Simulation summary

HSE06 on r2SCAN geometries run on amorphous-phase InGaZnO4, O atom (bonded to 2 In and 1 Zn; 2.80 Å from the defect) at interstitial H (charge -1; as H on metal; nearest metals Zn at 1.6 Å, Zn at 1.8 Å, Ga at 2.6 Å, Zn at 2.7 Å and In at 3.2 Å) (remark: such values missed their lab check; a learned potential made the glass; usually not the lowest form at this charge) finished: quadrupole coupling C_Q of ¹⁷O = 4.21 MHz